DFT results

Sc2GeSe (R-3m) was studied in r²SCAN+rVV10, where its elongation of the Wulff shape equals 1, its flatness of the crystal's equilibrium form equals 1, its percentage of total facet area from the dominant form in the equilibrium morphology equals 95 %, its weighted surface energy γ̄ (Wulff shape) equals 0.91 J/m2, its 5 nm particle formation energy equals -1.273 eV atom⁻¹ and its equilibrium morphology sphericity equals 0.82.
Within r²SCAN+rVV10, Sc7Si2Te2 (Imm2) is found to have an elongation of the Wulff shape of 1.25, a flatness of the crystal's equilibrium form of 1.09, a percentage of total facet area from the dominant form in the equilibrium morphology of 27 %, a weighted surface energy γ̄ (Wulff shape) of 1.16 J/m2, a 5 nm particle formation energy of -0.684 eV atom⁻¹ and an equilibrium morphology sphericity of 0.95.
In5SnSb3Te (P1) was studied in r²SCAN+rVV10, where its elongation of the Wulff shape equals 1.06, its flatness of the crystal's equilibrium form equals 1.02, its weighted surface energy γ̄ (Wulff shape) equals 0.56 J/m2, its 5 nm particle formation energy equals -0.041 eV atom⁻¹ and its equilibrium morphology sphericity equals 0.94.
Gd5Sb3 (P63/mcm) was studied in r²SCAN+rVV10, where its elongation of the Wulff shape equals 1, its flatness of the crystal's equilibrium form equals 1.13, its percentage of total facet area from the dominant form in the equilibrium morphology equals 29 %, its weighted surface energy γ̄ (Wulff shape) equals 1.034 J/m2, its 5 nm particle formation energy equals -0.890 eV atom⁻¹ and its equilibrium morphology sphericity equals 0.96.
Within r²SCAN+rVV10, ordered Hf0.75Ti0.25O2 (I-42m) is found to have an elongation of the Wulff shape of 1, a flatness of the crystal's equilibrium form of 1.13, a percentage of total facet area from the dominant form in the equilibrium morphology of 39 %, a weighted surface energy γ̄ (Wulff shape) of 1.75 J/m2, a 5 nm particle formation energy of -3.566 eV atom⁻¹ and an equilibrium morphology sphericity of 0.96.
Zr3SnC (Cmcm) was studied in r²SCAN, where its elongation of the Wulff shape equals 1, its flatness of the crystal's equilibrium form equals 1.17, its percentage of total facet area from the dominant form in the equilibrium morphology equals 33.1 %, its weighted surface energy γ̄ (Wulff shape) equals 1.77 J/m2, its 5 nm particle formation energy equals -0.520 eV atom⁻¹ and its equilibrium morphology sphericity equals 0.93.
Within r²SCAN, ScZr4N5 (I4/m) is found to have an elongation of the Wulff shape of 1, a flatness of the crystal's equilibrium form of 1, a weighted surface energy γ̄ (Wulff shape) of 1.585 J/m2, a 5 nm particle formation energy of -1.833 eV atom⁻¹ and an equilibrium morphology sphericity of 0.81.
Within r²SCAN, BaAu2F8 (I-4) (remark: with most of the surface rearranged) is found to have an elongation of the Wulff shape of 1.03, a flatness of the crystal's equilibrium form of 1, a percentage of total facet area from the dominant form in the equilibrium morphology of 44 %, a weighted surface energy γ̄ (Wulff shape) of 0.303 J/m2 and a 5 nm particle formation energy of -2.064 eV atom⁻¹.
Within r²SCAN+rVV10, ordered Mg0.5Zn0.5S (P-4m2) is found to have an elongation of the Wulff shape of 1, a flatness of the crystal's equilibrium form of 1.02, a percentage of total facet area from the dominant form in the equilibrium morphology of 65 %, a weighted surface energy γ̄ (Wulff shape) of 0.72 J/m2, a 5 nm particle formation energy of -1.166 eV atom⁻¹ and an equilibrium morphology sphericity of 0.911.
Within r²SCAN, Ta4CN (C2/m) is found to have an elongation of the Wulff shape of 1.12, a flatness of the crystal's equilibrium form of 1.01, a weighted surface energy γ̄ (Wulff shape) of 2.431 J/m2, a 5 nm particle formation energy of -0.537 eV atom⁻¹ and an equilibrium morphology sphericity of 0.86.
Within r²SCAN+rVV10, BiSc8S4 (I4/m) is found to have an elongation of the Wulff shape of 1.19, a flatness of the crystal's equilibrium form of 1, a percentage of total facet area from the dominant form in the equilibrium morphology of 40 %, a weighted surface energy γ̄ (Wulff shape) of 1.02 J/m2, a 5 nm particle formation energy of -1.201 eV atom⁻¹ and an equilibrium morphology sphericity of 0.93.
CaEr2Te4 (P2/m) was studied in r²SCAN+rVV10, where its elongation of the Wulff shape equals 1.13, its flatness of the crystal's equilibrium form equals 1.059, its percentage of total facet area from the dominant form in the equilibrium morphology equals 54 %, its weighted surface energy γ̄ (Wulff shape) equals 0.51 J/m2, its 5 nm particle formation energy equals -1.560 eV atom⁻¹ and its equilibrium morphology sphericity equals 0.87.
Within r²SCAN, HfTaAs (Pnma) is found to have an elongation of the Wulff shape of 1.01, a flatness of the crystal's equilibrium form of 1.011, a percentage of total facet area from the dominant form in the equilibrium morphology of 32 %, a weighted surface energy γ̄ (Wulff shape) of 1.90 J/m2, a 5 nm particle formation energy of -0.524 eV atom⁻¹ and an equilibrium morphology sphericity of 0.94.
Within r²SCAN, NiIr8 (I4/mmm) is found to have an elongation of the Wulff shape of 1, a flatness of the crystal's equilibrium form of 1, a percentage of total facet area from the dominant form in the equilibrium morphology of 63 %, a weighted surface energy γ̄ (Wulff shape) of 2.57 J/m2, a 5 nm particle formation energy of 0.316 eV atom⁻¹ and an equilibrium morphology sphericity of 0.93.
LiGaI3 (P2_1/m) was studied in r²SCAN+rVV10 (remark: with most of the surface rearranged), where its elongation of the Wulff shape equals 1.024, its flatness of the crystal's equilibrium form equals 1.37, its percentage of total facet area from the dominant form in the equilibrium morphology equals 21 %, its weighted surface energy γ̄ (Wulff shape) equals 0.19 J/m2, its 5 nm particle formation energy equals -0.829 eV atom⁻¹ and its equilibrium morphology sphericity equals 0.92.
CaNi (R-3m) was studied in r²SCAN+rVV10, where its elongation of the Wulff shape equals 1, its flatness of the crystal's equilibrium form equals 2.2, its percentage of total facet area from the dominant form in the equilibrium morphology equals 40 %, its weighted surface energy γ̄ (Wulff shape) equals 0.79 J/m2, its 5 nm particle formation energy equals 0.085 eV atom⁻¹ and its equilibrium morphology sphericity equals 0.86.
Within r²SCAN, SrLaPt2P2 (P63/mmc) is found to have an elongation of the Wulff shape of 1, a flatness of the crystal's equilibrium form of 1.08, a weighted surface energy γ̄ (Wulff shape) of 0.97 J/m2, a 5 nm particle formation energy of -1.239 eV atom⁻¹ and an equilibrium morphology sphericity of 0.92.
Mg2Ag5Cd (C2/m) was studied in r²SCAN+rVV10, where its elongation of the Wulff shape equals 1.01, its flatness of the crystal's equilibrium form equals 1, its weighted surface energy γ̄ (Wulff shape) equals 1.151 J/m2, its 5 nm particle formation energy equals 0.035 eV atom⁻¹ and its equilibrium morphology sphericity equals 0.94.
Within r²SCAN, Hf3SiN (Cmcm) is found to have an elongation of the Wulff shape of 1.18, a flatness of the crystal's equilibrium form of 1.03, a percentage of total facet area from the dominant form in the equilibrium morphology of 52.4 %, a weighted surface energy γ̄ (Wulff shape) of 2.05 J/m2, a 5 nm particle formation energy of -0.978 eV atom⁻¹ and an equilibrium morphology sphericity of 0.91.
thiospinel CuIr2S4 was studied in r²SCAN+rVV10, where its elongation of the Wulff shape equals 1, its flatness of the crystal's equilibrium form equals 1, its percentage of total facet area from the dominant form in the equilibrium morphology equals 45 %, its weighted surface energy γ̄ (Wulff shape) equals 1.225 J/m2, its 5 nm particle formation energy equals -0.330 eV atom⁻¹ and its equilibrium morphology sphericity equals 0.97.
Zr5O2 (C2/c) was studied in r²SCAN+rVV10, where its elongation of the Wulff shape equals 1.05, its flatness of the crystal's equilibrium form equals 1.02, its percentage of total facet area from the dominant form in the equilibrium morphology equals 22 %, its weighted surface energy γ̄ (Wulff shape) equals 2.057 J/m2, its 5 nm particle formation energy equals -1.479 eV atom⁻¹ and its equilibrium morphology sphericity equals 0.95.
Y7Pt3 (P6_3mc) was studied in r²SCAN, where its elongation of the Wulff shape equals 1, its flatness of the crystal's equilibrium form equals 1.009, its percentage of total facet area from the dominant form in the equilibrium morphology equals 28 %, its weighted surface energy γ̄ (Wulff shape) equals 1.10 J/m2, its 5 nm particle formation energy equals -0.658 eV atom⁻¹ and its equilibrium morphology sphericity equals 0.98.
Within r²SCAN, Zr2TiN (Immm) is found to have an elongation of the Wulff shape of 1.05, a flatness of the crystal's equilibrium form of 1.12, a percentage of total facet area from the dominant form in the equilibrium morphology of 40.6 %, a weighted surface energy γ̄ (Wulff shape) of 1.96 J/m2, a 5 nm particle formation energy of -0.767 eV atom⁻¹ and an equilibrium morphology sphericity of 0.91.
Within r²SCAN+rVV10, Gd6Zn23 (Fm-3m) is found to have an elongation of the Wulff shape of 1, a flatness of the crystal's equilibrium form of 1, a weighted surface energy γ̄ (Wulff shape) of 1.467 J/m2, a 5 nm particle formation energy of -0.144 eV atom⁻¹ and an equilibrium morphology sphericity of 0.98.